Simulation summary

Q: What does RPBE + defect scattering theory give for a substitutional ruthenium impurity at the silicon site in CoSi2 (cobalt disilicide) (Fm-3m) (remark: not checked against measurements)?
A: The residual resistivity increase per at.% of defects, dilute limit is 23.0 μΩ cm per at.%.

Task: estimate the r2SCAN + defect scattering theory result for a substitutional aluminum impurity at the silicon site in NbSi2 (niobium disilicide) (P6_222) (remark: not checked against measurements).
Answer: Tr(Δρ0)/(3c) (c → 0) 5.79 μΩ cm per at.%, Δρ0,a/c in the dilute limit 6.91 μΩ cm per at.% and c-axis residual resistivity per atomic percent in the dilute limit 3.55 μΩ cm per at.%